Calculated properties

HSE06 on r2SCAN geometries predicts that the Se PKA in WSe2 (tungsten diselenide) (2H polytype, 3-fold W-coordinated, 150-atom supercell at 0 K, r2SCAN+rVV10 lattice constants, recoil ~3° off a bond axis, pointing away from that neighbour, 98° from the nearest bond direction, 133° from the c axis, impact parameter 2.3 Å to the Se atom 3.0 Å ahead, single trajectory at a 10.9 eV recoil) (remark: not checked against measurements) has a stored defect energy after relaxation of 6.88 eV.